Simulation summary

At the DFT-PBEsol level, HfZrCGe (P-6m2) shows a D(E) averaged from about 0.4 eV below to about 0.4 eV above E<sub>F</sub> of 0.349 states/eV per atom. At the r²SCAN+rVV10 level, a neutral C-site vacancy (V<sub>C</sub>) in a sheet of CoC<sub>4</sub>N<sub>2</sub>H<sub>4</sub>Cl<sub>2</sub> (26 atoms/cell) (remark: doubtful) shows an E<sub>vac</sub> − E<sub>CBM</sub> of 4.48 eV. According to TASK, the (110) facet of NbPt<sub>2</sub> (I4/mmm) (d<sub>slab</sub> = 11.9 Å) has a work function of 4.44 eV. According to DFT (LDA), BaHfAs<sub>2</sub> (P6<sub>3</sub>/mmc) (remark: doubtful: it includes the strain energy of another functional's geometry) has a heat of formation of -1.08 eV per atom. At the SevenNet-0 (machine-learned potential) level, CaPt<sub>3</sub>Al<sub>2</sub> (P6/mmm) shows an atomic volume of 18.1 Å3/atom. According to hybrid DFT (HSE06), the (001) surface of Ca3Mg2In2 (Immm) (10.5 Å film) has a work function of 2.49 eV. According to DFT-PBEsol, Hg replacing Ag (Hg<sub>Ag</sub>) in Au<sub>6</sub>Ag<sub>2</sub>Zn<sub>3</sub> (C2/m) (substitution level 1/6) has an energy of substitution of 0.29 eV. At the MS-B86bl level, S replacing O (S<sub>O</sub>) in RaBiO<sub>2</sub>I (C2/c) (substitution level 1/12) (remark: doubtful: it includes the strain energy of another functional's geometry) shows an energy of substitution of 2.27 eV.